a single Cu adatom at a B step (with a triangular microfacet) of Ag(111) by transition-state theory on RPBE with r2SCAN+rVV10's prefactor (remark: the same calculation in r2SCAN+rVV10 missed its lab check on barriers) → hop-over (roll-over) step-descent rate per path at 25 °C 1e+07 s⁻¹, hop-over (roll-over) step-descent rate per path at 100 °C 1.2e+08 s⁻¹, hop-over (roll-over) step-descent rate per path at 250 °C 2e+09 s⁻¹, hop-over (roll-over) step-descent rate per path at 400 °C 9.6e+09 s⁻¹